Computed values

Cs2Rb2Br3I in Cmmm by DFT-HSE06 (remark: doubtful: it includes the strain energy of another functional's geometry) -> mixing energy relative to Rb4Br3I and Cs4Br3I in the Cmmm structure 5.924 meV/atom